{"formula": "AgPdO2", "sg": "Pmmm", "xc": "DFT (LDA)", "theoretical E_gap [eV]": 0.00}
{"formula": "Au4SnIn", "sg": "Cmmm", "xc": "DFT-PBEsol", "theoretical E_gap [eV]": 0.00}
{"formula": "InAl2NP2", "sg": "I-4m2", "case": "-1.5% uniaxial strain along [001]", "xc": "DFT-PBEsol", "theoretical E_gap [eV]": 0.43}
{"formula": "CaGaH5", "sg": "P21", "xc": "DD-RSH-CAM", "theoretical E_gap [eV]": 4.07}
{"formula": "CaAuZn2Sn", "sg": "I4mm", "case": "using the CaAuZn2Ge cell parameters", "xc": "DFT-HSE06", "theoretical E_gap [eV]": 0.00}
{"formula": "TaTiCN", "sg": "P-6m2", "case": "using the TaWCN cell parameters", "xc": "DFT-r2SCAN", "theoretical E_gap [eV]": 0.00}
{"formula": "TiZr2MoN4", "sg": "P3m1", "case": "using the TiNb2MoN4 cell parameters", "xc": "HSEsol", "theoretical E_gap [eV]": 0.00}
{"formula": "BaSrAg2Se3", "sg": "Cm", "xc": "HISS+SOC", "theoretical E_gap [eV]": 2.18}
{"formula": "CoTeO", "sg": "P4/nmm", "xc": "HSE12s", "theoretical E_gap [eV]": 0.00}
{"formula": "MgPb2Sn2S5", "sg": "Imm2", "xc": "DFT-HSE06", "theoretical E_gap [eV]": 0.39}
{"formula": "PbSi3Ge4", "sg": "R3m", "case": "-0.75% (0001) biaxial strain", "xc": "rev-vdW-DF2", "theoretical E_gap [eV]": 0.00}
{"formula": "WMoN", "sg": "P2/m", "xc": "DFT-HSE06", "theoretical E_gap [eV]": 0.00}